Re(0001)/w-Al$_{0.67}$Sc$_{0.33}$N(0001)/Re(0001) junction in short circuit, 8 cation planes thick, ordered alloy with zigzag chains of the rarer cation, hcp Re strained to fit the film, abrupt single-domain model by LDA on r2SCAN+rVV10 geometries (remark: the same calculation in r2SCAN+rVV10 missed its lab check; includes any change in the interface's bonding) → change in electron Schottky barrier height on polarization reversal (P away from minus toward the electrode) -0.11 eV
MFM capacitor at V = 0 (film: Pca21 Hf$_{0.5}$Zr$_{0.5}$O$_{2}$ (111), both electrodes: Ru (0001)), 6 cation planes thick, ordered alloy, hcp Ru strained to fit the film, abrupt single-domain model, polarization counted from cubic fluorite, with Ta in place of all the outermost cations and 1/2 O added for each outermost cation at its top interface, at the top electrode by r2SCAN+rVV10 (remark: this method missed its lab check; includes any change in the interface's bonding) → change in electron Schottky barrier height on polarization reversal (P away from minus toward the electrode) -0.07 eV, n-type Schottky barrier shift for P away from the electrode relative to P toward it, rescaled to a thick ferroelectric layer -0.06 eV, effective screening length of the metal–ferroelectric interface -0.009 Å
short-circuited thin-film capacitor of (001)-oriented P4mm BaTiO$_{3}$ contacted by the SrO planes of two SrRuO$_{3}$(001) electrodes, 17 cation planes thick, ending in TiO2, cubic perovskite SrRuO3 strained to fit the film, abrupt single-domain model, with Hf in place of all the outermost cations at its top interface, at the top electrode by RPBE on r2SCAN+rVV10 geometries (remark: the same calculation in r2SCAN+rVV10 missed its lab check; a band edge may be pinned at the Fermi level; includes any change in the interface's bonding) → change in electron Schottky barrier height on polarization reversal (P away from minus toward the electrode) 0.60 eV
ferroelectric Pca2_1 HfO$_{2}$(111) film sandwiched between N-terminated MoN(0001) electrodes under short-circuit conditions, 6 cation planes thick, NiAs-type MoN strained to fit the film, abrupt single-domain model, polarization counted from cubic fluorite by LDA on r2SCAN+rVV10 geometries (remark: the same calculation in r2SCAN+rVV10 missed its lab check; the electrode is strained by up to 5.9%; an electrode reconstructed; includes any change in the interface's bonding) → change in electron Schottky barrier height on polarization reversal (P away from minus toward the electrode) 0.18 eV
short-circuited thin-film capacitor of (001)-oriented P4mm PbZr$_{0.5}$Ti$_{0.5}$O$_{3}$ contacted by the MoO$_{2}$ planes of two SrMoO$_{3}$(001) electrodes, 17 cation planes thick, ending in PbO, ordered alloy, cubic perovskite SrMoO3 strained to fit the film, abrupt single-domain model by RPBE on r2SCAN+rVV10 geometries (remark: the same calculation in r2SCAN+rVV10 missed its lab check; sensitive to spin; carriers spilled into the film in r2SCAN+rVV10, so barriers and fields reflect a pinned band edge, not the interface; includes any change in the interface's bonding) → change in electron Schottky barrier height on polarization reversal (P away from minus toward the electrode) 1.10 eV
wurtzite-phase Al$_{0.67}$Sc$_{0.33}$N(0001) layer between two platinum (111) contacts held at the same potential, 8 cation planes thick, ordered alloy with zigzag chains of the rarer cation, fcc Pt strained to fit the film, abrupt single-domain model, with 1/3 N removed for each outermost cation at its top interface, at the bottom electrode by PBEsol on r2SCAN+rVV10 geometries (remark: the same calculation in r2SCAN+rVV10 missed its lab check; a band edge may be pinned at the Fermi level; includes any change in the interface's bonding) → change in electron Schottky barrier height on polarization reversal (P away from minus toward the electrode) -0.55 eV
short-circuited Pt/KNbO$_{3}$/Pt heterostructure (tetragonal P4mm film, all layers (001)-oriented), 17 cation planes thick, ending in KO, fcc Pt strained to fit the film, abrupt single-domain model by PBEsol on r2SCAN+rVV10 geometries (remark: the same calculation in r2SCAN+rVV10 missed its lab check; a band edge may be pinned at the Fermi level; includes any change in the interface's bonding) → change in electron Schottky barrier height on polarization reversal (P away from minus toward the electrode) 0.76 eV
a shorted capacitor of wurtzite ZnO (0001) between Rh(111) electrodes, 8 cation planes thick, fcc Rh strained to fit the film, abrupt single-domain model by PBEsol with a finer k-mesh on r2SCAN+rVV10 geometries (remark: the same calculation in r2SCAN+rVV10 missed its lab check; carriers spilled into the film in r2SCAN+rVV10, so barriers and fields reflect a pinned band edge, not the interface; includes any change in the interface's bonding) → change in electron Schottky barrier height on polarization reversal (P away from minus toward the electrode) -0.63 eV
MFM capacitor at V = 0 (film: Pca21 Hf$_{0.5}$Zr$_{0.5}$O$_{2}$ (001), both electrodes: Ta (110)), 8 cation planes thick, ordered alloy, bcc Ta strained to fit the film, abrupt single-domain model, polarization counted from cubic fluorite by r2SCAN+rVV10 (remark: this method missed its lab check; includes any change in the interface's bonding) → change in electron Schottky barrier height on polarization reversal (P away from minus toward the electrode) -0.37 eV, n-type Schottky barrier shift for P away from the electrode relative to P toward it, rescaled to a thick ferroelectric layer -0.33 eV, effective screening length of the metal–ferroelectric interface -0.027 Å
wurtzite-phase GaN(0001) layer between two nickel (111) contacts held at the same potential, 8 cation planes thick, fcc Ni strained to fit the film, abrupt single-domain model by LDA on r2SCAN+rVV10 geometries (remark: the same calculation in r2SCAN+rVV10 missed its lab check; includes any change in the interface's bonding) → change in electron Schottky barrier height on polarization reversal (P away from minus toward the electrode) -0.45 eV
wurtzite-phase Al$_{0.67}$Sc$_{0.33}$N(0001) layer between two molybdenum (110) contacts held at the same potential, 6 cation planes thick, ordered alloy with zigzag chains of the rarer cation, bcc Mo strained to fit the film, abrupt single-domain model by PBEsol with a finer k-mesh on r2SCAN+rVV10 geometries (remark: the same calculation in r2SCAN+rVV10 missed its lab check; the film is so thin that its interfaces distort its middle; includes any change in the interface's bonding) → change in electron Schottky barrier height on polarization reversal (P away from minus toward the electrode) -0.46 eV
slab of Pca2_1 Hf$_{0.5}$Zr$_{0.5}$O$_{2}$(111) in contact on both sides with the Si face of short-circuited CoSi$_{2}$(111) electrodes, 6 cation planes thick, ordered alloy, fluorite-type CoSi2 strained to fit the film, abrupt single-domain model, polarization counted from cubic fluorite by PBEsol on r2SCAN+rVV10 geometries (remark: the same calculation in r2SCAN+rVV10 missed its lab check; includes any change in the interface's bonding) → change in electron Schottky barrier height on polarization reversal (P away from minus toward the electrode) -0.04 eV
MFM capacitor at V = 0 (film: Pca21 Hf$_{0.5}$Zr$_{0.5}$O$_{2}$ (001), both electrodes: Mo (110)), 8 cation planes thick, ordered alloy, bcc Mo strained to fit the film, abrupt single-domain model, polarization counted from cubic fluorite, with 1/2 H added for each outermost cation at its top interface, at the bottom electrode by r2SCAN+rVV10 (remark: this method missed its lab check; includes any change in the interface's bonding) → change in electron Schottky barrier height on polarization reversal (P away from minus toward the electrode) 0.29 eV, n-type Schottky barrier shift for P away from the electrode relative to P toward it, rescaled to a thick ferroelectric layer 0.29 eV, effective screening length of the metal–ferroelectric interface 0.023 Å
ferroelectric t-BaTiO$_{3}$(001) (space group P4mm) between O-terminated RuO$_{2}$(110) electrodes in short circuit, 11 cation planes thick, ending in TiO2, rutile RuO2 strained to fit the film, abrupt single-domain model by PBEsol on r2SCAN+rVV10 geometries (remark: the same calculation in r2SCAN+rVV10 missed its lab check; sensitive to spin; includes any change in the interface's bonding) → change in electron Schottky barrier height on polarization reversal (P away from minus toward the electrode) 0.04 eV
MFM capacitor at V = 0 (film: Pca21 Hf$_{0.5}$Zr$_{0.5}$O$_{2}$ (001), both electrodes: Re (0001)), 8 cation planes thick, ordered alloy, hcp Re strained to fit the film, abrupt single-domain model, polarization counted from cubic fluorite by TASK on r2SCAN+rVV10 geometries (remark: the same calculation in r2SCAN+rVV10 missed its lab check; the electrode is strained by up to 5.5%; includes any change in the interface's bonding) → change in electron Schottky barrier height on polarization reversal (P away from minus toward the electrode) -0.67 eV
RhAl(001)/PbTiO$_{3}$(001)/RhAl(001) capacitor (P4mm film, Rh-terminated electrodes) under short-circuit boundary conditions, 17 cation planes thick, ending in PbO, CsCl-type RhAl strained to fit the film, abrupt single-domain model by RPBE on r2SCAN+rVV10 geometries (remark: the same calculation in r2SCAN+rVV10 missed its lab check; the electrode is strained by up to 7.8%; includes any change in the interface's bonding) → change in electron Schottky barrier height on polarization reversal (P away from minus toward the electrode) 0.30 eV
short-circuited capacitor of tetragonal P4mm BaTiO$_{3}$(001) with TiN(001) electrodes, 16 cation planes thick, ending in TiO2 below and BaO above, rock-salt TiN strained to fit the film, abrupt single-domain model, at the bottom electrode by TASK on r2SCAN+rVV10 geometries (remark: the same calculation in r2SCAN+rVV10 missed its lab check; the electrode is strained by up to 6.1%; carriers spilled into the film in r2SCAN+rVV10, so barriers and fields reflect a pinned band edge, not the interface; rough, as the potential in the film isn't linear; includes any change in the interface's bonding) → change in electron Schottky barrier height on polarization reversal (P away from minus toward the electrode) 0.06 eV
a shorted capacitor of polar (Pca21) Hf0.5Zr0.5O2 (001) between Al(111) electrodes, 8 cation planes thick, ordered alloy, fcc Al strained to fit the film, abrupt single-domain model, polarization counted from cubic fluorite by TASK on r2SCAN+rVV10 geometries (remark: the same calculation in r2SCAN+rVV10 missed its lab check; the electrode is strained by up to 6.9%; includes any change in the interface's bonding) → change in electron Schottky barrier height on polarization reversal (P away from minus toward the electrode) -0.08 eV
a shorted capacitor of polar (Pca21) Hf0.5Zr0.5O2 (001) between Zr(0001) electrodes, 8 cation planes thick, ordered alloy, hcp Zr strained to fit the film, abrupt single-domain model, polarization counted from cubic fluorite by PBEsol on r2SCAN+rVV10 geometries (remark: the same calculation in r2SCAN+rVV10 missed its lab check; the electrode is strained by up to 6.6%; an electrode reconstructed; includes any change in the interface's bonding) → change in electron Schottky barrier height on polarization reversal (P away from minus toward the electrode) -0.43 eV
short-circuited Pt/BaTiO$_{3}$/Pt heterostructure (tetragonal P4mm film, all layers (001)-oriented), 17 cation planes thick, ending in BaO, at -1% biaxial strain, fcc Pt strained to fit the film, abrupt single-domain model by LDA on r2SCAN+rVV10 geometries (remark: the same calculation in r2SCAN+rVV10 missed its lab check; includes any change in the interface's bonding) → change in electron Schottky barrier height on polarization reversal (P away from minus toward the electrode) -0.38 eV
short-circuited thin-film capacitor of (001)-oriented P4mm PbTiO$_{3}$ contacted by the SrO planes of two SrRuO$_{3}$(001) electrodes, 17 cation planes thick, ending in TiO2, cubic perovskite SrRuO3 strained to fit the film, abrupt single-domain model, with Hf in place of all the outermost cations at its top interface, at the top electrode by PBEsol with a finer k-mesh on r2SCAN+rVV10 geometries (remark: the same calculation in r2SCAN+rVV10 missed its lab check; sensitive to spin; a band edge is near the Fermi level in r2SCAN+rVV10, so carriers may spill into the film; carriers spilled into the film in r2SCAN+rVV10, so barriers and fields reflect a pinned band edge, not the interface; includes any change in the interface's bonding) → change in electron Schottky barrier height on polarization reversal (P away from minus toward the electrode) 0.82 eV
short-circuited ZrB$_{2}$/wz-Al$_{0.67}$Sc$_{0.33}$N/ZrB$_{2}$ heterostructure (Zr-terminated electrodes, all layers (0001)-oriented), 8 cation planes thick, ordered alloy with zigzag chains of the rarer cation, AlB2-type ZrB2 strained to fit the film, abrupt single-domain model by r2SCAN+rVV10 (remark: this method missed its lab check; carriers spilled into the film in r2SCAN+rVV10, so barriers and fields reflect a pinned band edge, not the interface; includes any change in the interface's bonding) → change in electron Schottky barrier height on polarization reversal (P away from minus toward the electrode) -1.54 eV, n-type Schottky barrier shift for P away from the electrode relative to P toward it, rescaled to a thick ferroelectric layer -1.38 eV, effective screening length of the metal–ferroelectric interface -0.057 Å
short-circuited Al/KNbO$_{3}$/Al heterostructure (tetragonal P4mm film, all layers (001)-oriented), 16 cation planes thick, ending in NbO2 below and KO above, fcc Al strained to fit the film, abrupt single-domain model, at the top electrode by PBEsol on r2SCAN+rVV10 geometries (remark: the same calculation in r2SCAN+rVV10 missed its lab check; an electrode reconstructed; sensitive to the k-mesh; carriers spilled into the film in r2SCAN+rVV10, so barriers and fields reflect a pinned band edge, not the interface; includes any change in the interface's bonding) → change in electron Schottky barrier height on polarization reversal (P away from minus toward the electrode) 0.25 eV
wurtzite-phase Ga$_{0.67}$Sc$_{0.33}$N(0001) layer between two aluminum (111) contacts held at the same potential, 8 cation planes thick, ordered alloy with zigzag chains of the rarer cation, fcc Al strained to fit the film, single domain by PBEsol on r2SCAN+rVV10 geometries (remark: the same calculation in r2SCAN+rVV10 missed its lab check; an electrode reconstructed; an interface reacted; includes any change in the interface's bonding) → change in electron Schottky barrier height on polarization reversal (P away from minus toward the electrode) -0.22 eV
short-circuited Pt/PbTiO$_{3}$/Pt heterostructure (tetragonal P4mm film, all layers (001)-oriented), 17 cation planes thick, ending in TiO2, fcc Pt strained to fit the film, abrupt single-domain model, with Nb in place of all the outermost cations at its top interface, at the bottom electrode by r2SCAN+rVV10 (remark: this method missed its lab check; includes any change in the interface's bonding) → change in electron Schottky barrier height on polarization reversal (P away from minus toward the electrode) 0.34 eV, n-type Schottky barrier shift for P away from the electrode relative to P toward it, rescaled to a thick ferroelectric layer 0.34 eV, effective screening length of the metal–ferroelectric interface 0.016 Å
(0001)-oriented wurtzite AlN between short-circuited (110)-oriented RuAl electrodes, 8 cation planes thick, CsCl-type RuAl strained to fit the film, abrupt single-domain model by PBEsol with a finer k-mesh on r2SCAN+rVV10 geometries (remark: the same calculation in r2SCAN+rVV10 missed its lab check; the electrode is strained by up to 6.2%; an electrode reconstructed; includes any change in the interface's bonding) → change in electron Schottky barrier height on polarization reversal (P away from minus toward the electrode) -0.29 eV
short-circuited capacitor of tetragonal P4mm PbTiO$_{3}$(001) with VN(001) electrodes, 17 cation planes thick, ending in PbO, rock-salt VN strained to fit the film, abrupt single-domain model by LDA on r2SCAN+rVV10 geometries (remark: the same calculation in r2SCAN+rVV10 missed its lab check; the electrode is strained by up to 5.3%; carriers spilled into the film in r2SCAN+rVV10, so barriers and fields reflect a pinned band edge, not the interface; includes any change in the interface's bonding) → change in electron Schottky barrier height on polarization reversal (P away from minus toward the electrode) -0.06 eV
RuAl(001)/PbTiO$_{3}$(001)/RuAl(001) capacitor (P4mm film, Ru-terminated electrodes) under short-circuit boundary conditions, 17 cation planes thick, ending in PbO, CsCl-type RuAl strained to fit the film, abrupt single-domain model by r2SCAN+rVV10 (remark: this method missed its lab check; the electrode is strained by up to 8.0%; includes any change in the interface's bonding) → change in electron Schottky barrier height on polarization reversal (P away from minus toward the electrode) -0.19 eV, n-type Schottky barrier shift for P away from the electrode relative to P toward it, rescaled to a thick ferroelectric layer -0.18 eV, effective screening length of the metal–ferroelectric interface -0.009 Å
ferroelectric Pca2_1 ZrO$_{2}$(001) film sandwiched between Ti-terminated TiN(111) electrodes under short-circuit conditions, 8 cation planes thick, rock-salt TiN strained to fit the film, abrupt single-domain model, polarization counted from cubic fluorite by r2SCAN+rVV10 (remark: this method missed its lab check; a band edge is near the Fermi level in r2SCAN+rVV10, so carriers may spill into the film; includes any change in the interface's bonding) → change in electron Schottky barrier height on polarization reversal (P away from minus toward the electrode) 0.62 eV, n-type Schottky barrier shift for P away from the electrode relative to P toward it, rescaled to a thick ferroelectric layer 0.76 eV, effective screening length of the metal–ferroelectric interface 0.062 Å
MFM capacitor at V = 0 (film: Pca21 Hf$_{0.5}$Zr$_{0.5}$O$_{2}$ (001), both electrodes: W (110)), 8 cation planes thick, ordered alloy, bcc W strained to fit the film, abrupt single-domain model, polarization counted from cubic fluorite, with Ti in place of all the outermost cations at its top interface, at the top electrode by PBEsol on r2SCAN+rVV10 geometries (remark: the same calculation in r2SCAN+rVV10 missed its lab check; includes any change in the interface's bonding) → change in electron Schottky barrier height on polarization reversal (P away from minus toward the electrode) -0.13 eV
a shorted capacitor of polar (Pca21) Hf0.5Zr0.5O2 (001) between Ti-ended TiN(111) electrodes, 8 cation planes thick, ordered alloy, rock-salt TiN strained to fit the film, abrupt single-domain model, polarization counted from cubic fluorite, with 1/6 O added for each outermost cation at its top interface, at the top electrode by spin-polarized r2SCAN+rVV10 on geometries relaxed without spin (remark: the same calculation in r2SCAN+rVV10 missed its lab check; sensitive to spin; includes any change in the interface's bonding) → change in electron Schottky barrier height on polarization reversal (P away from minus toward the electrode) -0.11 eV
MFM capacitor at V = 0 (film: Pca21 Hf$_{0.5}$Zr$_{0.5}$O$_{2}$ (001), both electrodes: Ir (110)), 8 cation planes thick, ordered alloy, fcc Ir strained to fit the film, abrupt single-domain model, polarization counted from cubic fluorite by LDA on r2SCAN+rVV10 geometries (remark: the same calculation in r2SCAN+rVV10 missed its lab check; includes any change in the interface's bonding) → change in electron Schottky barrier height on polarization reversal (P away from minus toward the electrode) -0.09 eV